Calculated properties

formula  symmetry  case  functional  remark  result
Ti3CN2  Immm  -  GFN1-xTB (tight binding)  -  cell volume per atom 9.4 A^3/atom
In2Ga3AlN6  Cm  +2.4% isotropic strain within the (100) plane  DFT (PBE)  -  largest N–ligand distance in the first coordination shell 2.213 Å; strain along the (100) plane normal -1.825 %
BiAuNiSn  P3m1  -  PET-OMat-S (machine-learned potential)  -  second-order elastic constant C44 30.36 GPa; Poisson's ratio (Hill) 0.354; polycrystalline longitudinal sound velocity 3.289 km s⁻¹; transverse sound velocity v_t of the polycrystalline aggregate 1.564 km s⁻¹; Θ_D (elastic) 188.0 K
Sn3Se4Te2  P-3m1  +2% isotropic strain within the (0001) plane  DFT (r2SCAN)  doubtful: the k-mesh, or the interpolation on it, may be too coarse  density of states N(E) averaged over approximately E_F ± 0.2 eV 0.216 states/eV per atom